Calculated properties

* Al₂CaAs₂O₇ in R32, no. 155, (011̄2) surface: DFT-r2SCAN surface energy σ 1.0 J/m^2
* matlockite-type BaHBr: DFT-r2SCAN modulus of elasticity in shear 18 GPa, Young's modulus (Y) 45 GPa
* Al₃Co₄Fe in P4/mmm, no. 123: r2SCAN+DMFT at 600 K with a fixed double counting smaller of the magnetic-ion shares of the valence and conduction band edge states in DMFT, taken as 0 when no gap exists or a wide band sets it 0.00 %
* rocksalt ThC in Fm3̄m, no. 225: DFT-r2SCAN magnetic moment 0.0 μB per atom
* bcc Ta, (110) surface: DFT-r2SCAN surface energy σ 2.6 J/m^2; vs lab value: Ta (bcc, Im-3m): mean surface energy 2.9 J/m² (best value, extrapolated to 0 K)
* Ni₈Sr₂P in Amm2, no. 38, (151) surface: DFT-r2SCAN surface energy σ 1.3 J/m^2
* Cr₂V₂C₃ in Cmcm, no. 63: DFT-r2SCAN highest magnetic moment on any atom 1.47 Bohr magnetons
* YPtCu in Cmcm, (011) surface: DFT-r2SCAN electron work function 3.4 eV